Calculated properties

Task: estimate the optB88-vdW result for Pb3SnSeTe3 (space group P4/mmm) (+1% biaxial strain in the (001) plane) (remark: without LO-TO splitting).
Answer: maximum zone-center phonon frequency (no LO-TO splitting) 112 1/cm

Task: estimate the MACE-MPA-0 (machine-learned potential) result for Au2AgPdIn2 (space group C2) (remark: doubtful: the cells may differ in a second way, such as a distortion that only some of them made, so their differences needn't come from the stated change; without LO-TO splitting).
Answer: maximum zone-center phonon frequency (no LO-TO splitting) 145 1/cm

Task: estimate the DFT (PBEsol) result for Ni6Zn2N (space group P4/mmm) (remark: without LO-TO splitting).
Answer: maximum zone-center phonon frequency (no LO-TO splitting) 656 1/cm

Q: What does DFT (PBEsol) give for Si5C3Ge2 (space group I-4m2) (-0.8% biaxial strain in the (001) plane) (remark: without LO-TO splitting)?
A: The maximum zone-center phonon frequency (no LO-TO splitting) is 729 1/cm.

Q: What does MACE-MPA-0 (machine-learned potential) give for PtNi2Ga (space group P4/mmm) (remark: without LO-TO splitting)?
A: The maximum zone-center phonon frequency (no LO-TO splitting) is 226 1/cm.

Task: estimate the DFT (r2SCAN) result for PNO (space group I212121) (remark: without LO-TO splitting).
Answer: maximum zone-center phonon frequency (no LO-TO splitting) 1293 1/cm

Q: What does DFT (r2SCAN) give for ordered K0.5Cs0.5MgP (space group P4mm) (remark: without LO-TO splitting)?
A: The maximum zone-center phonon frequency (no LO-TO splitting) is 344 1/cm.

Q: What does DFT (PBEsol) give for HfTaAu (space group P4/nmm) (remark: without LO-TO splitting)?
A: The maximum zone-center phonon frequency (no LO-TO splitting) is 175 1/cm.